DFT results

We ran transition-state theory on r2SCAN+rVV10 on Mo(CO)6 adsorbed on a full inhibitor layer of butyltrihydroxysilane (bound by Si(nBu)(OH)3 → SiC4H11O3* + ½ H2; 5.4 per nm²) on bare W(110) surface (supercell area of 1.48 nm²) (remark: not checked against measurements; with estimated vibrations) and found that its log10 of the rate constant of molecular desorption in s⁻¹ (150 °C) is 12.8.

We ran r2SCAN + transition-state theory with a kT/h prefactor on oxygen vacancy near the a-HfO₂/a-InGaZnO₄ interface (0.5 Å into the amorphous InGaZnO4 from interface 2, total charge +1, reaction: H in the O vacancy → the vacancy + H on a nearby anion) (remark: one path at one site in one model; not checked against measurements) and found that its log10 of the zero-point-corrected forward rate per second (at 125 °C) is -5.7 and its log10 of the zero-point-corrected forward rate per second (at 400 °C) is 2.2.

We ran r2SCAN-D4//ωB97X-D3(BJ) on the gas-phase ligand exchange TaCl5 + SiH(CH3)3 → TaHCl4 + SiCl(CH3)3 (remark: not checked against measurements) and found that its reaction enthalpy at 298 K is 11.9 kJ/mol.

When an O atom (neighbours Ga at 1.85 Å (which has 4 O), Zn at 1.99 Å (4 O), Zn at 2.06 Å (4 O), Zn at 2.40 Å (4 O); 2.82 Å from the defect) at an O vacancy (charge 0; the missing O was bonded to 2 Ga and 1 Zn; nearest metals Ga at 1.4 Å, Ga at 1.6 Å, Zn at 1.7 Å, Ga at 3.1 Å and Ga at 3.5 Å) in amorphous In-Ga-Zn oxide (In:Ga:Zn = 1:1:4) (1 eV broadening, energy scale calibrated to ZnO's measured peak) is calculated with r2SCAN with half a core hole (remark: not checked against measurements; a learned potential made the glass), the peak cross-section of the O K-edge absorption (1st of 4 peaks) is 1.10 Mb, the peak cross-section of the O K-edge absorption (2nd of 4 peaks) is 1.26 Mb, the peak cross-section of the O K-edge absorption (3rd of 4 peaks) is 0.63 Mb and the peak cross-section of the O K-edge absorption (4th of 4 peaks) is 0.60 Mb.

We ran r2SCAN meta-GGA on an interstitial O2 molecule in amorphous InGaZnO4 of low density (5.53 g/cm³) (charge -2, as a peroxide ion, with O bonded to Zn at 1.97 Å, Zn at 2.08 Å, and O bonded to In at 2.13 Å, Zn at 2.15 Å) (remark: a learned potential made the glass) and found that its O-O bond length is 1.490 Å, its highest harmonic wavenumber of the defect's atoms, with the host held is 834 cm-1 and its mean Bader charge of that O is -0.69 e.

When substitutional Y on the C site in 4H-SiC in P6₃mc, no. 186 (4H phase, Y displaced from the quasi-cubic C site into an interstitial-vacancy-like geometry, +3 charge state, 1×10²⁰ defects per cm³, without phonon-electron scattering, isotropic average) is calculated with HSE06 (partly with r2SCAN force constants) + T-matrix and Boltzmann transport (remark: the same calculation in r2SCAN missed its lab check on dopants that give free carriers; the defect's scattering is probably a little low; from a small supercell, whose images affect the defect strongly), the lattice thermal conductivity at 300 K (free paths limited by boundaries to 20 nm) is 19.9 W/(m K), the lattice thermal conductivity at 300 K (free paths limited by boundaries to 100 nm) is 34.8 W/(m K) and the lattice thermal conductivity at 300 K (free paths limited by boundaries to 1000 nm) is 54.5 W/(m K).

We ran DFT (PBEsol) on Cu(100) with Ru on 1/4 of the lattice sites of the first layer (remark: the added element's arrangement is assumed) and found that its d-band centre of top-layer Cu relative to the Fermi level is -2.27 eV and its d-band centre of top-layer Ru relative to the Fermi level is -0.93 eV.

We ran RPBE//r2SCAN+rVV10 on the etch step *Zr + *OH + HCl(g) → *Zr-Cl + H2O(g) (HCl turning OH into H2O) on hydroxylated monoclinic ZrO2(001), with 7.5 bridging OH per nm² (in-plane cell area of 1.07 nm²) (remark: not checked against measurements; a better way to the gas may need less; no saddle was found; the barrier from the intact adsorbed state is unknown) and found that its overall barrier (largest rise from any state to a later one, desorption included) is 0.27 eV.

When the reaction Hf(NEtMe)4 → C12H31HfN4* + H* (by C-H scission; Hf(NEtMe)4 = tetrakis(ethylmethylamido)hafnium) at a full inhibitor layer of butanethiol (bound by BuSH → C4H9S* + ½ H2; 5.7 per nm²) on bare Ru(0001) surface (1.57 nm² periodic slab, gas held at 10 Pa) is calculated with transition-state theory on rev-vdW-DF2//r2SCAN+rVV10 (remark: not checked against measurements; from a constrained structure, not a true saddle; the final products' energy is unknown; with estimated vibrations), the log10 of the net rate per site in s⁻¹, ignoring competing reactions (150 °C) is -72.0, the log10 of the net rate per site in s⁻¹, ignoring competing reactions (250 °C) is -59.6 and the log10 of the net rate per site in s⁻¹, ignoring competing reactions (350 °C) is -51.1.

We ran ωB97M-V/C-PCM//B3LYP-D4 on acid hydrolysis of the Si–N bond in the silicon nitride cluster model Si(NH₂)F₂-N(SiH₃)₂ by H₃O⁺ in aqueous solution (3 additional explicit water molecules, 1 M etchant, associative mechanism) (remark: this method missed its lab check) and found that its Gibbs energy of the reactant complex relative to the separated reactants (25 °C) is 28.6 kJ/mol, its Gibbs energy of the first transition state relative to the separated reactants (Si-O forms, 25 °C) is 30.9 kJ/mol, its Gibbs energy of the first intermediate relative to the separated reactants (adduct, 25 °C) is -3.0 kJ/mol, its Gibbs energy of the second intermediate relative to the separated reactants (adduct, 25 °C) is 4.4 kJ/mol, its Gibbs energy of the third transition state relative to the separated reactants (H transfer, 25 °C) is 26.9 kJ/mol and its Gibbs energy of the third intermediate relative to the separated reactants (adduct, 25 °C) is -11.7 kJ/mol.

When the band of the bend of OH bonded to Si (mixed with the Si-O stretch of OH bonded to Si; the higher in wavenumber of 2 such; one mode per cell) at the reacting site before the step O-H* + O-HfCl3* → (O)2HfCl2* + HCl (earlier: HfCl4 binds at O-H and loses Cl as HCl) on amorphous SiO₂ with 4.1 OH/nm² (simulation cell of 1.5 nm²) is calculated with DFT (PBEsol) (remark: such values missed their lab check in r2SCAN+rVV10; one small patch, and a learned potential made the glass), the harmonic wavenumber is 928 cm-1.

When Ge–H bond oxidation in Ge(GeH₃)₃-H (germanium cluster model) by aqueous peracetic acid (PAA) (3 additional explicit water molecules, 1 M etchant, single-step oxidation) is calculated with ωB97M-V/SMD//B3LYP-D4 (remark: this method missed its lab check), the electronic energy of the reactant complex relative to the separated reactants is -36.6 kJ/mol and the electronic energy of the product complex relative to the separated reactants is -399.0 kJ/mol.

When wz-GaN with a cation-site B concentration of 4.17% (biaxially strained (-2%) (0001) film, single Ga₄₆B₂N₄₈ SQS, coherent polarization reversal through the layered hexagonal phase) is calculated with r2SCAN+rVV10, the volume per cation site (at the transition state) is 22.54 Å³, the c/a ratio (at the transition state) is 1.768 and the calculated band gap (at the transition state) is 2.6 eV.

When In migration by the interstitial mechanism in HfZrO4 in Pc (an ordered alloy, path: the lowest for long-range travel along one line, charge +1) is calculated with r2SCAN meta-GGA (remark: a rival form or path lies close; not checked against measurements), the migration barrier at a hydrostatic volume change of -1.5% is 1.536 eV, the migration barrier at a hydrostatic volume change of +1.5% is 1.338 eV, the migration barrier at -2% biaxial strain in the (001) plane is 1.870 eV, the migration barrier at -1% strain under uniaxial stress along [100] is 1.580 eV and the migration barrier at +1% strain under uniaxial stress along [100] is 1.281 eV.

We ran a collision-limit estimate on r2SCAN-D4//PBE0-D3(BJ) on the gas-phase reaction PdCl → Pd + Cl (remark: not checked against measurements) and found that its log10 of an upper bound on the high-pressure rate constant in s⁻¹ (200 °C) is -20.6, its log10 of an upper bound on the high-pressure rate constant in s⁻¹ (300 °C) is -14.5 and its log10 of an upper bound on the high-pressure rate constant in s⁻¹ (400 °C) is -10.3.

We ran optB88-vdW//rev-vdW-DF2 on SiCl₂I₂* dissociation into SiCl₂I* and I* on the Si-terminated C49-TiSi₂(021) surface (a < c < b) (remark: the same calculation in rev-vdW-DF2 missed its lab check) and found that its activation barrier from the adsorbed reactant is 0.01 eV and its energy of the transition state relative to the gas-phase reactant is -0.68 eV.

We ran r2SCAN+rVV10 on the reaction Mg(C5H5)2(g) + H* → MgC5H5* + C5H6(g) (exchange with a surface group; the molecule's C atom bonds to the surface group's H atom, and the rest of the molecule stays on the surface) at a surface N atom on H-passivated AlN(0001̄) (75% H coverage of the top-layer atoms, lateral cell area 1.00 nm²) and found that its zero-point correction to the adsorption energy before reaction is 0.00 eV and its zero-point correction to the reaction energy (from the separated reactants to the separated products) is -0.05 eV.

We ran r2SCAN meta-GGA on an O atom (bonded to 1 In and 3 Zn at 1.94 to 2.08 Å) in amorphous In-Ga-Zn-O (In:Ga:Zn = 1:3:6) (sample 2, generated by quenching, no defect introduced) (remark: such values missed their lab check; a learned potential made the glass) and found that its quadrupole coupling C_Q of ¹⁷O is 1.37 MHz and its field-gradient asymmetry η is 0.77.

We ran DD-r2SCAN on substitutional N on the O site neighboring an O monovacancy in baddeleyite-type HfO₂ (lowest-energy configuration for each charge state) (remark: not checked against measurements) and found that its transition level above valence band (+1/0) is 4.47 eV, its pressure coefficient of the transition level's height above the valence band (+1/0) is -1 meV/GPa and its pressure coefficient of the transition level's depth below the conduction band (+1/0) is 9 meV/GPa.

We ran r2SCAN+rVV10//rev-vdW-DF2 on atomic Al adsorbed on Al/Ni-terminated NiAl(110) precovered with 10.7 O per nm² (A = 0.94 nm²) (remark: the same calculation in rev-vdW-DF2 missed its lab check on clean surfaces) and found that its formation energy (against Al(s)) is -1.37 eV and its change in adsorption energy from the clean surface (positive if weaker) is -1.65 eV.

When an In atom (bonded to 6 O at 2.09 to 2.38 Å; 6.5 Å into the amorphous InGa3Zn2O8 from the interface) in a stack of amorphous Al2O3 on amorphous InGa3Zn2O8 is calculated with PBEsol ΔSCF on HSE06 geometries (remark: atoms' shifts narrowly missed their lab check; one small model of the interface), the core-level In 3d binding-energy shift (relative to the mean line inside the amorphous InGa3Zn2O8) is 0.31 eV, the initial-state part of the In 3d shift (relative to the mean line inside the amorphous InGa3Zn2O8) is 0.32 eV and the final-state (screening) part of the In 3d shift (relative to the mean line inside the amorphous InGa3Zn2O8) is -0.01 eV.

We ran rev-vdW-DF2 on an 8-layer stack of WSe2 in AbA BcB CaC AbA BcB CaC AbA BcB stacking (sites lettered from the bottom, anions in capitals) (remark: not checked against measurements) and found that its calculated band gap is 0.9 eV.

We ran LAK + Boltzmann transport with a constant mean free path on LuNiPb in P6̄2m, no. 189 (geometry optimized at the r²SCAN level) (remark: the same calculation in r2SCAN missed its lab check; so anisotropic that a polycrystal's value can lie far from the mean) and found that its ordinary weak-field Hall coefficient at 295 K (negative if electron-like) (field along a) is 2.12 ×10⁻¹⁰ m³/C, its ordinary weak-field Hall coefficient at 295 K (negative if electron-like) (field along c) is 39.4 ×10⁻¹⁰ m³/C and its ordinary weak-field Hall coefficient at 295 K (negative if electron-like) (averaged over directions) is 14.6 ×10⁻¹⁰ m³/C.

When a free-standing (100) film of 6 cation layers cut from β (C2/m) Ga2O3 (indexed on a 12.2 × 3.0 × 5.8 Å cell, 2×1 cell, with 4 H2O taken up on each face per 35 Å² cell) is calculated with r2SCAN+rVV10 (remark: the same calculation in HSE06 missed its lab check; some molecules are loosely bound and turn easily; sensitive to the arrangement of H; the k-mesh can miss a band edge), the ionisation energy (from the bulk band edge, mean of both faces) is 6.72 eV.

We ran r2SCAN meta-GGA on an O atom (bonded to 2 In and 1 Ga; to 2 In and 2 Ga without the defect; 3.82 Å from the defect) at an O vacancy (charge +2; the missing O was bonded to 1 In, 2 Ga and 1 Zn; nearest metals Ga at 2.1 Å, Ga at 2.2 Å, In at 2.7 Å, Ga at 3.0 Å and Zn at 3.1 Å) in amorphous In-Ga-Zn-O (In:Ga:Zn = 2:1:1) (remark: such values missed their lab check; a learned potential made the glass; includes a lasting rearrangement of the glass) and found that its quadrupole coupling C_Q of ¹⁷O is 3.71 MHz and its field-gradient asymmetry η is 0.58.

We ran detailed balance with unit sticking on rev-vdW-DF2 on adsorbed Rh(CH₂CHCH₂)(CO)₂ on Rh(211) (remark: this method missed its lab check on binding energies) and found that its log10 of the desorption rate constant in s⁻¹ (200 °C) is -27.2, its log10 of the desorption rate constant in s⁻¹ (300 °C) is -19.3 and its log10 of the desorption rate constant in s⁻¹ (400 °C) is -13.7.

We ran r2SCAN ΔSCF on the nearest metal to an H on metal at interstitial H (charge -1) in amorphous In-Zn oxide (In:Zn = 1:1) (remark: not checked against measurements; a learned potential made the glass; some sites include a lasting rearrangement of the glass; most sites probably have a lower form) and found that its scatter (1σ) of the core-level In 3d binding-energy shift (over 6 sites where that is In) is 0.35 eV.

When the band of the N-H stretch of hydrogen-bonded NH bonded to Hf and Si (one mode per cell) at the reacting site after the step N-H* + Hf(MeCp)2Me(OMe) → N-Hf(MeCp)2(OMe)* + CH4 on β-phase Si₃N₄ (0001) surface with areal densities of 6.0 NH₂/nm² and 6.0 NH/nm² (simulation cell of 1.5 nm²) is calculated with DFT (PBEsol) (remark: the product may have lower forms), the mean length of the stretching bonds is 1.042 Å.

When the band of the Si-H stretch of SiH bonded to two Cl and Si (one mode per cell) at the reacting site after the step SiH2Cl2(g) → SiHCl2* + H* (at two bonded surface atoms (bare Si and bare Si)) on otherwise H-passivated (110) surface of Si (simulation cell of 1.3 nm²) is calculated with rev-vdW-DF2 (remark: not checked against measurements; the product may have lower forms), the infrared intensity (per cell, field normal to the surface) is 0.0 km/mol.

When the gas-phase dissociation ZnMe(OSiMe3)⁻ → Zn(OSiMe3)⁻ + CH3 is calculated with ωB97M-V//ωB97X-D3(BJ) (remark: not checked against measurements; the ion is at best metastable), the dissociation energy at 0 K is 1.26 eV.

When Co on In's site in bixbyite In2O3 in Ia-3 (S6-symmetric In site, neutral, 1e20 defects/cm³) is calculated with r2SCAN + T-matrix and Boltzmann transport (remark: this method missed its lab check), the mean phonon-defect scattering rate (0.5 THz) is 0.012 ns⁻¹, the mean phonon-defect scattering rate (1 THz) is 0.17 ns⁻¹, the mean phonon-defect scattering rate (1.5 THz) is 0.79 ns⁻¹, the mean phonon-defect scattering rate (2 THz) is 2.6 ns⁻¹, the mean phonon-defect scattering rate (3 THz) is 27 ns⁻¹ and the mean phonon-defect scattering rate (4 THz) is 35 ns⁻¹.

We ran RPBE ΔSCF on r2SCAN+rVV10 geometries on a Cl atom (bonded to B, and to Si of the surface; one of 3 alike) of intact adsorbed BCl3 on bare CoSi2(111), ending in a Si-Co-Si trilayer (coverage 0.91 per nm²) (remark: not checked against measurements; at best metastable, as a reacted form is lower) and found that its core-level Cl 2p3/2 binding-energy shift (relative to Cl bonded to B in gaseous BCl3, after adding the adsorbate-free surface's work function) is -2.34 eV.